First-principles data

ordered Sn0.5Ge0.25Si0.25O2 (No. 6), -0.75% biaxial strain in the (001) plane; DFT (LDA); reciprocal of the direction-averaged inverse hole effective mass: 1.621 m_0
InScYN3 (No. 107), +1.5% biaxial strain in the (110) plane; DFT-PBE; strain energy Es: 4.949 meV/atom; average in-plane stress (σxx + σyy)/2 (tensile > 0): 3.954 GPa
Fe4Ni3 (No. 12); DFT-PBE; net spin moment: 1.67 μB per atom
InGaSb2 (Pmmn); DFT-PBE; DOS within ~0.2 eV of EF: 0.511 states/eV per atom
rhombohedral BaTiO3 (R3m), -2.4% biaxial strain in the (0001) plane; r2SCANh; computed E_gap: 3.56 eV; vs measured: unstrained BaTiO3 (tetragonal, P4mm): band gap 3.2 eV (approximate)
SnHf2S3Se3, 2D sheet, +3% biaxial strain in its plane; HSE06@PBE; computed lowest direct band-gap energy E_dir: 1.587 eV
orthorhombic tridymite (silicon(IV) oxide) (No. 20), -1.5% uniaxial strain along [010]; non-SCC DFTB (tight binding); strain energy Es: 0.667 meV/atom; applied uniaxial stress (σ > 0 for tension): -0.963 GPa
NbMo (P4/mmm), on the lattice of NbRh; DFT-PBEsol; DOS within ~0.2 eV of EF: 1.281 states/eV per atom; average Fermi velocity: 4.692 10⁵ m/s; isotropically averaged Drude plasma energy: 8.488 eV; in-plane Drude plasma frequency: 8.697 eV; c-axis Drude plasma frequency: 8.054 eV; orientationally averaged ρλ figure of merit: 4.348 10⁻¹⁶ Ω m²
MgZn4O5 (R3m), +0.5% biaxial strain in the (0001) plane; DFT-PBEsol; volume: 11.9 A^3/atom
MgZnO2 (R-3m), -2% biaxial strain in the (0001) plane; DFT-PBE; out-of-plane strain normal to (0001): 1.159 %
Sn4Co8Er3 (No. 186); DFT-PBE (remark: 4f levels left out); computed Eg sampled on the k-grid (possibly larger than the full-zone gap, set to 0 when less than 0.1 eV): 0.00 eV
CSi9 (No. 82), +4.5% shear strain between [100] and [001]; HSE03; computed E_gap: 0.80 eV
C14 Laves phase Co2Nb; DFT-PBE (remark: doubtful); net spin moment: 0.46 μB per atom
Pb2Ga2S5 (P-3m1); rev-vdW-DF2; enthalpy of formation: -0.56 eV per atom
BiInBa2 (No. 38); PET-OMAD-S (machine-learned potential); volume: 39.6 A^3/atom
ordered LiGa0.5Al0.5O2 (No. 12), -3% biaxial strain in the (010) plane; DFT-PBEsol; computed E_gap: 5.07 eV